Computed values

We ran ωB97X-D3(BJ) on the transition state of the gas-phase ligand exchange Pt(acac)2 + Si2H6 → PtH(acac) + CH3C(O)CHC(CH3)OSiH2SiH3 (singlet path, step 2 of 2; acac: acetylacetonate) and found that its platinum–oxygen distance for the bond that the reaction cleaves is 1.99 Å, its bond order (Mayer) of the Pt–O bond broken on going from reactants to products is 0.58, its silicon–hydrogen distance for the bond that the reaction cleaves is 2.51 Å, its bond order (Mayer) of the Si–H bond broken on going from reactants to products is 0.09, its Pt–H distance (bond formed in the reaction) is 1.53 Å and its Pt-H MBO (bond formed on reaction) is 0.85.
We ran scalar-relativistic ωB97M-V on an isolated pair of neutral F and S atoms (lowest electronic state found, head-on collision, by centre-of-mass energy) (remark: not checked against measurements) and found that its closest-approach distance at 1000 eV is 0.3431 Å and its closest-approach distance at 3000 eV is 0.2103 Å.
When a substitutional fluorine impurity (F_O) in an amorphous oxide of In and Ga in the atomic ratio 1:1 (E<sub>F</sub> at CBM, vs. ½F<sub>2</sub> and ½O<sub>2</sub>, original O-site coordination: 1 Ga (1.84 Å) + 2 In (2.02, 2.21 Å)) is calculated with r²SCAN (remark: a learned potential made the glass; not checked against measurements; one site in one model; in a larger cell the conduction band may take its electrons), the energy required to form the defect in charge state -1 is 0.49 eV.
When the aqueous conversion of [Ti(OH)<sub>4</sub>(H<sub>2</sub>O)<sub>2</sub>] and C<sub>6</sub>H<sub>6</sub>O<sub>3</sub> into [Ti(C<sub>6</sub>H<sub>5</sub>O<sub>3</sub>)(OH)<sub>3</sub>(H<sub>2</sub>O)] with elimination of 2 H<sub>2</sub>O (ligand, in any protonation state: maltolate) is calculated with ωB97M-V/SMD//B3LYP-D4 with no outer waters (remark: not checked against measurements, and ωB97M-V/SMD's mean absolute error on binding constants is 8.1 log units), the logarithm of the equilibrium constant (log_10 K) at 25 °C is 9.8 and the Δ<sub>r</sub>G⦵(25 °C) is -56.1 kJ/mol.
We ran r²SCAN on interstitial As at the Σ5 (001) twist grain boundary in diamond-cubic Si (most stable site, charge 0, one solute atom per 1.48 nm²) and found that its shortest As-Si distance from the solute is 2.27 Å, its Hirshfeld spin moment of the As solute is 0.44 μ_B and its V<sub>Vor</sub>(As solute) is 21.2 Å^3.
We ran RPBE-D3//r²SCAN+rVV10 on CoCp(CO)2 adsorbed on amorphous HfO2 with 6.7 OH per nm² (adsorbed without dissociation, 0.84/nm²) (remark: not checked against measurements; one small patch, and a learned potential made the glass) and found that its binding energy to the surface (negative if bound) is -0.89 eV.
When F on O's site at the I2 stacking fault on (0001) in ZnO [P63mc] (charge +1) is calculated with HSE06 on r²SCAN geometries (remark: not checked against measurements), the dopant segregation energy at the site closest to the fault plane, taken from the side of the polar fault with the lower dopant energy, negative values meaning segregation is favored is 0.051 eV and the minimum segregation energy over sites near the planar fault, for the side of the polar fault on which the defect has the lower energy, negative if bound to the fault is -0.012 eV.
We ran r²SCAN+rVV10 on t-HfO<sub>2</sub>:Y (P42/nmc) with 12.5% Y on the cation sublattice and 3.12% charge-compensating V_O on the O sublattice (+2% biaxial strain relative to the polar phase's (111) plane, lowest-energy orientation for this phase, one Hf<sub>28</sub>Y<sub>4</sub>O<sub>62</sub> SQS cell) (remark: this method missed its lab check; the tetragonal cell is distorted, and is tetragonal only on average) and found that its direction-averaged clamped-strain static permittivity is 34.0, its clamped out-of-plane static dielectric constant, with the fourfold axis tilted about 55° from the normal is 26.0, its minimum principal static dielectric constant (clamped, constant strain) is 24.6, its intermediate principal static dielectric constant at constant strain is 31.0 and its largest principal low-frequency dielectric constant, clamped (fixed strain) is 46.2.
We ran ωB97X-D3(BJ) on gaseous CoCl2(NH3)⁺ (quintet, cation of: amminedichlorocobalt) and found that its Hirshfeld charge on Co is 0.56 e, its Hirshfeld charge q(Cl) per atom is 0.01 e, its partial charge carried by the NH₃ ligand in the Hirshfeld scheme is 0.42 e, its unpaired spin population on cobalt from Hirshfeld analysis is 2.94, its per-atom Cl Hirshfeld spin population is 0.47 and its Hirshfeld spin population on the NH3 ligand is 0.11.
We ran r²SCAN on a Zn atom (bonded to 4 O; 3.79 Å from the defect) at an O vacancy holding one H (charge -1; as H on metal; the missing O was bonded to 1 In and 2 Ga; nearest metals Ga at 1.6 Å, In at 1.6 Å, Ga at 2.2 Å, In at 3.1 Å and Ga at 3.6 Å) in amorphous InGaZnO4 (cooled at 3 K/ps) (remark: such values missed their lab check; a learned potential made the glass; metals trap two of the electrons, and in HSE06 such forms are almost never as stable as charge +1) and found that its C_Q (e²qQ/h) of ⁶⁷Zn is 24.0 MHz and its EFG asymmetry parameter η is 0.64.
When Si(GeH<sub>3</sub>)F<sub>2</sub>-H + HF (Si-H cleavage in water, SiGe cluster model) (with 3 extra explicit water molecules and 1 M etchant, via an associative route) is calculated with LC-ωPBE-D3(BJ)/SMD//B3LYP-D4 (remark: this method missed its lab check; in ωB97M-V/SMD it lies below a neighboring minimum, so is no barrier from that side), the free energy of TS1 (Si–F formation with H transfer) relative to the isolated reactants at 25 °C is 26.2 kJ/mol.
When B–O bond scission of BO* to B* + O* over W(110) is calculated with harmonic transition-state theory on r²SCAN+rVV10//rev-vdW-DF2 (remark: the same calculation in rev-vdW-DF2 missed its lab check on barriers), the 200 °C forward rate constant, log10(k/s⁻¹) is 2.3, the 300 °C forward rate constant, log10(k/s⁻¹) is 4.1, the 400 °C forward rate constant, log10(k/s⁻¹) is 5.4 and the log10 k<sub>b</sub> (s⁻¹ per site, unit coverages) at 300 °C is -0.8.
When SiMe3Cl adsorbed on bare β-Ga2O3(010) (coverage 0.73 per nm², reacted: split into SiC3H9 (on O) and Cl (on Ga), 1 Si-Cl bond opened) is calculated with r²SCAN+rVV10 (remark: not checked against measurements; the surface is metastable, as it has a lower form; other products may be lower), the reaction energy for chemisorption from the gas, with reaction at the surface (negative = exothermic) is -2.89 eV.
When interstitial Cu in organosilicate glass (SiCOH) with a CH3/Si ratio of 2/3 (charge q = 0, average of all cells) is calculated with PBEsol on r²SCAN geometries (remark: not checked against measurements; the glass is a bond-switching model; charge or spin leaves the guest in some cells; a lower path may be missing), the barrier for 10 Å migration out of its deepest site is 1.27 eV.
We ran r²SCAN+rVV10 on the ligand transfer F* + BCl3 → Cl* + BFCl2, which hands Cl to a top Al atom (originally bonded to 6 F; already with 1 Cl in place of as many F) on α-AlF<sub>3</sub>(01-12) at the hexacoordinated surface site (1.92 nm² supercell) (remark: not checked against measurements) and found that its adsorption energy before reaction (negative if bound) is -1.05 eV.
When the etch step (*O)Si(CH3)3 + FNO(g) → (*O)SiF(CH3)2 + CH3(NO)(g) (FNO replacing CH3) on methyl-capped low-cristobalite SiO<sub>2</sub>(101) with 2.4 trimethylsiloxyl groups and 2.4 OH per nm² (1.63 nm² supercell) is calculated with ωB97M-V//r²SCAN+rVV10 (remark: not checked against measurements), the adsorption energy before reaction (negative if bound) is -0.12 eV, the energy change of reaction, separated reactants to products after desorption is -2.11 eV and the reaction energy ΔE = E(separated products) − E(separated reactants), best site found is -2.31 eV.